## cesium sodium zinc sulfide (CsNaZnS$_{2}$) (space group C2/c, no. 15)
r2SCAN+rVV10 shifted to the HSE06 gap results
refractive index (589 nm, nearly ⊥ bc plane): 2.06
refractive index for 589 nm light polarised parallel to the b-axis: 2.08
refractive index n for 589 nm light polarised at 3° to the c axis: 2.15